PET-OMat-S (machine-learned potential) predicts that substitutional aluminum on the tin site in SnGeSi$_8$ [R3m] (on 1 of 4 sublattice sites) has an energy of substitution of -0.26 eV. PBE predicts that substitutional hafnium on the tantalum site in trirutile magnesium ditantalate (on 1 of 8 sublattice sites) (remark: doubtful: it includes the strain energy of another functional's geometry) has an energy of substitution of 0.59 eV. PBEsol predicts that substitutional gold on the ruthenium site in RuNiSi$_4$ [P4/mmm] (on 1 of 4 sublattice sites) has an energy of substitution of 1.22 eV. r²SCAN+D3(BJ) predicts that substitutional niobium on the tin site (site 2 of 3) in Sn$_3$S$_2$Se$_4$ [P3m1] (on 1 of 12 sublattice sites) (remark: doubtful) has an energy of substitution of -1.35 eV.